At the hybrid DFT (HSE06) level, Si2O(BO3)2 (Cm) shows a calculated smallest direct gap of 7.71 eV.
According to hybrid DFT (HSE06), BeSiAs2 (P2_1) has a calculated smallest direct gap of 1.39 eV, a calculated fundamental gap including spin–orbit effects of 1.29 eV, a volumetric mass density of 4.12 g cm⁻³ and a formation energy ΔEcp relative to the most competing phases of 13 meV per atom.
At the r²SCAN+rVV10 level, Zr7Se8S6 (P-3) shows a calculated smallest direct gap of 1.08 eV.
According to r²SCAN+U+rVV10, copper(II) oxide (P4_2/mmc) has a calculated smallest direct gap of 1.35 eV.
At the hybrid DFT (HSE06) level, Ta2Co2GaSb (I-42d) shows a calculated smallest direct gap of 1.44 eV.
According to hybrid DFT (HSE06), KBiNiO3 (P21/m) has a calculated smallest direct gap of 3.30 eV and a calculated fundamental gap including spin–orbit effects of 2.68 eV.
At the hybrid DFT (HSE06) level, In3AsSe3 (Pm) shows a calculated smallest direct gap of 1.07 eV.
At the hybrid DFT (HSE06) level, MgMoN2 (P-6m2) shows a calculated smallest direct gap of 2.18 eV and a calculated fundamental gap including spin–orbit effects of 1.11 eV.
At the hybrid DFT (HSE06) level, SrTi(BO3)2 (R-3) shows a calculated smallest direct gap of 4.98 eV.
At the hybrid DFT (HSE06) level, KCuZrTeSe2 (Cmcm) shows a calculated smallest direct gap of 0.45 eV and a calculated fundamental gap including spin–orbit effects of 0.35 eV.
At the hybrid DFT (HSE06) level, Li2Mg3Al2Te2Se5 (P-3m1) shows a calculated smallest direct gap of 2.22 eV.
At the hybrid DFT (HSE06) level, Ba2CdHfO5 (Pmm2) shows a calculated smallest direct gap of 3.48 eV.